DFT results

dissociation of adsorbed CH₃CH₂I into adsorbed C₂H₅ and I on N(CH₃)₂-precovered Mo(110) (4.5 N(CH₃)₂ per nm²), A = 1.12 nm²; rev-vdW-DF2 (remark: not checked against measurements; the program warned about an electronic state; the layer rearranges into a higher form than its reference, and a lower one may exist); reaction energy (each species adsorbed separately) -1.63 eV
diamond cubic elemental silicon, complex of a Si vacancy and an interstitial Li atom, charge +1, spin 1, about C3v symmetry, nucleus: Si with 4 Si at 2.36 to 2.37 Å, 3.69 Å from the atom with the most spin, mean of 3 alike; HSE (remark: the isotropic part lacks core polarization); isotropic ²⁹Si hyperfine coupling a -11.2 MHz; axial ²⁹Si hyperfine coupling b (A∥ = a + 2b) -2.61 MHz
Rh (elemental rhodium) [Fm3̄m, no. 225], substitutional-interstitial Cu-C pair (Cu on the Rh site), 108 atoms in the defect-free supercell; PBEsol on rescaled r2SCAN geometries (remark: not checked against measurements; only an order of magnitude, with no vibrational entropy); log10 of the equilibrium pairing constant (the pairs' concentration over the product of the lone atoms', all per host atom, in dilute solution at 100 °C) 3.0; log10 of the equilibrium pairing constant (the pairs' concentration over the product of the lone atoms', all per host atom, in dilute solution at 400 °C) 2.2
amorphous In-Ga-Zn-O (In:Ga:Zn = 1:1:2), O atom (bonded to 2 In and 1 Zn; 3.43 Å from the defect) at an O vacancy holding one H (charge -1; as H on metal; the missing O was bonded to 1 Ga and 2 Zn; nearest metals Zn at 1.6 Å, Ga at 1.7 Å, Zn at 2.1 Å, Zn at 3.2 Å and Ga at 3.3 Å); r²SCAN (remark: such values missed their lab check; a learned potential made the glass; it may ionize in a larger cell; metals trap two of the electrons, and in HSE06 such forms are almost never as stable as charge +1); quadrupole coupling C_Q of ¹⁷O 5.19 MHz; field-gradient asymmetry η 0.63
Ru(EtCp)2 adsorbed on hydroxylated hexagonal La2O3(0001), with 10.0 OH per nm², intact molecule, surface coverage 0.83 nm^-2; r2SCAN+rVV10 (remark: one of several forms of this termination; the surface is metastable, as it has a lower form); net Bader charge on the adsorbate -0.01 e; vacuum level shift on adsorption -0.23 eV
the gas-phase protolysis Ni(acac)2 + HCOOH → Ni(HCOO)(acac) + Hacac, Hacac: acetylacetone (enol), acac: acetylacetonate; ωB97M-V//ωB97X-D3(BJ) (ωB97X-V for some structures) (remark: this method missed its lab check on activation energies; the saddle lies below the separated products; a ground state's spin is unsure); activation enthalpy at 298 K (from separated reactants, triplet path) -7.3 kJ/mol
quartz (silicon(IV) oxide) [P3₂21, no. 154], complex of a B atom occupying a Si lattice site and a Mg atom occupying a Si lattice site, energetically preferred configuration in each charge state; r²SCAN (remark: not checked against measurements); lowest principal value of the elastic dipole (positive if it expands the crystal) (charge -1, Fermi level at the valence band top) -4.7 eV; middle principal value of the elastic dipole (positive if it expands the crystal) (charge -1, Fermi level at the valence band top) 7.3 eV; highest principal value of the elastic dipole (positive if it expands the crystal) (charge -1, Fermi level at the valence band top) 10.1 eV
wurtzite AlN [P63mc], K on Al's site, net spin 1 μB at charge -1 and 0 μB at charge -2; r²SCAN (remark: such energies were too low in their lab check); vertical emission energy if radiative (electron capture at charge -1) 2.41 eV; vertical photoionization energy (electron release from charge -2) 3.71 eV; vertical emission energy if radiative (hole capture at charge -2) 1.20 eV; vertical photoionization energy (hole release from charge -1) 2.50 eV
hydrolytic cleavage of the silicon–oxygen bond of the SiO₂ model compound Si(OH)₂F-OSiH₃ by H2O in an aqueous medium, 1 additional explicit water molecule(s), neat water, associative pathway; ωB97M-V/SMD//B3LYP-D4 (remark: this method missed its lab check); electronic energy of the reactant complex relative to the separated reactants -38.1 kJ/mol; electronic energy of the first transition state relative to the separated reactants (Si-O forms) -9.6 kJ/mol; electronic energy of the first intermediate relative to the separated reactants (adduct) -18.0 kJ/mol; electronic energy of the second transition state relative to the separated reactants (2 H transfers) 22.8 kJ/mol; electronic energy of the third transition state relative to the separated reactants (Si-O breaks) -1.4 kJ/mol; electronic energy of the product complex relative to the separated reactants -22.3 kJ/mol
ZnInGaO₄ (IGZO) [R3m, no. 160], Rh atom occupying an In lattice site, charge-neutral defect, ordered configuration, averaged over crystal directions; r2SCAN + T-matrix and Boltzmann transport (remark: this method missed its lab check; the real, disordered material conducts heat much less well); lattice thermal conductivity at 300 K (1e17 defects/cm³) 24.0 W/(m K); lattice thermal conductivity at 300 K (1e18 defects/cm³) 24.0 W/(m K); lattice thermal conductivity at 300 K (1e19 defects/cm³) 23.9 W/(m K); lattice thermal conductivity at 300 K (1e20 defects/cm³) 22.9 W/(m K); lattice thermal conductivity at 300 K (1e21 defects/cm³) 18.3 W/(m K)
fluorinated (1̄11) surface of monoclinic HfO₂ with 18.3 F atoms per nm², reaction Hf* + F* + Hacnac(g) → Hf(acnac)* + HF(g) (acnac = 4-iminopent-2-en-2-olate) at a top Hf atom (originally bonded to 6 F; already out on the surface, 6.3 Å from its lattice site), after surface restructuring, in a cell of 1.31 nm²; ωB97M-V//r2SCAN+rVV10 (remark: not checked against measurements; the surface has many rebuilt forms, and lower ones may exist; the surface is metastable, as it has a lower form); reaction energy of the ligand's uptake -0.95 eV
the reaction SiH2I2* → SiHI2* + H* on Si-terminated PtSi(011) (axes b < a < c) precovered with 17.7 Pt per nm², 1.58 nm² cell; rev-vdW-DF2 (remark: this method missed its lab check on clean surfaces' barriers; an adsorbed state may be short-lived; it may split as it lands; the saddle is mainly another motion than the bond's breaking); activation barrier from the adsorbed reactant 0.02 eV
am-HfO₂ with a surface OH concentration of 6.7 per nm², C atom (bonded to 2 H and 2 F) of intact adsorbed CH2F2, coverage 0.84 × 10¹⁴ cm⁻²; r2SCAN ΔSCF on r2SCAN+rVV10 geometries (remark: not checked against measurements; one small patch, and a learned potential made the glass; less sure, as electrons probably drifted into a level that the hole pulls down); core-level C 1s binding-energy shift (relative to C bonded to 2 H and 2 F in gaseous CH2F2) -1.43 eV; final-state (screening) part of the C 1s shift (relative to C bonded to 2 H and 2 F in gaseous CH2F2) -1.64 eV
HNMe2 adsorbed on 4H-SiC(000-1), with one H on each top C atom, intact molecule, surface coverage 1.02 nm^-2; RPBE-D3//r2SCAN+rVV10 (remark: not checked against measurements); adsorption energy (negative if bound) -0.36 eV
amorphous indium gallium oxide with an atomic In:Ga ratio of 2:1, In atom (with a share of the trapped electrons; neighbours O at 2.05, 2.25 and 2.35 Å; H at 2.23 Å; nearest metal In at 2.91 Å; 1.71 Å from the defect) at an O vacancy with one H 2.6 Å away (charge -1; as H on metal; the missing O was bonded to 3 In and 1 Ga; the metals nearest to the vacant site are In at 1.7 Å, Ga at 2.2 Å, In at 2.2 Å, Ga at 2.5 Å and Ga at 3.5 Å); r2SCAN ΔSCF (remark: not checked against measurements; a learned potential made the glass; metals trap two of the electrons, and in HSE06 such forms are almost never as stable as charge +1; without the cell's charged background, about 0.2 eV higher per unit of positive charge); core-level In 3d binding-energy shift (relative to its element's mean in the defect-free film) -0.12 eV
W(110) bearing 3.5 terrace Br per nm², etch step *WBr4 + *Br → WBr5(g) (the W is an adatom, and takes Br from the terrace), cell area 1.13 nm²; RPBE//r2SCAN+rVV10 (remark: not checked against measurements; a structure isn't fully relaxed; other bonds change too; the open-shell product is less sure); desorption energy of the gaseous product (from its lowest adsorbed form found) 3.48 eV